Computed values

compound	space group	case	theory	remark	result	experiment
Ge2Sb2Te5	P-1	P-1 order with 61% unlike pairs	DFT-PBEsol	-	formation enthalpy -0.06 eV/atom	Ge2Sb2Te5 (layered tetradymite-like, P-3m1): formation enthalpy -96.16 kJ/mol, or -0.1107 eV/atom (298 K, silver-saturated, extrapolated from 455-505 K, EMF of galvanic cells)
orthorhombic-I HfO2	Pbca	+1.6% biaxial strain in the (100) plane	SevenNet-0 (machine-learned potential)	-	strain energy per atom 5.027 meV atom⁻¹; mean biaxial stress (tension positive) 4.475 GPa	-
cubic BaZrO3	Pm-3m	-0.8% uniaxial strain along [110]	DFT-r2SCAN	-	strain energy per atom 0.855 meV atom⁻¹; uniaxial normal stress (compression negative) -1.977 GPa	-
InLiO	P4/mmm	+1.6% (110) biaxial strain	DFT (LDA)	without LO-TO splitting	highest phonon wavenumber at q = 0 (without LO–TO splitting) 375 cm-1	-
C14 W2Ni3Si	-	-	DFT-PBE	-	volume 12.2 Å³ per atom	-
1H-CaAlSi	P-6m2	+1.5% (0001) biaxial strain	DFT-PBE	-	(0001) out-of-plane strain -0.684 %	-
ordered Sn0.5Ge1.5SiN4	Pm	-	HSE06@PBE	-	theoretical VBM–CBM gap 3.40 eV	-
NiCuAl2	P4/mmm	+2% uniaxial strain along [001]	revPBE	-	average DOS within approximately ±0.2 eV of the Fermi level 0.233 states/eV per atom; mean Fermi speed 9.042 10⁵ m/s; strain energy per atom 1.195 meV atom⁻¹; uniaxial normal stress (compression negative) 1.405 GPa	-
LiCa2LaTi4O12	I4/mmm	-	AM05	doubtful	effective mass of electrons 0.54 mₑ	-
InGa5N6	Cm	-0.5% (001) biaxial strain	DFT (LDA)	-	volume 11.8 Å³ per atom	-
CoZnO2	P3m1	-1% (0001) biaxial strain	DFT (LDA)	not the ground state	mean Fermi speed 1.487 10⁵ m/s; spin polarization ratio near the Fermi energy -43.49 %; largest single-site spin moment (m_max) 2.140 Bohr magnetons; strain energy per atom 1.655 meV atom⁻¹; mean biaxial stress (tension positive) -2.269 GPa	-
Ba3SnTi2O9	P4/mmm	-	rigid-ion Morse (force field)	-	volume 13.2 Å³ per atom	-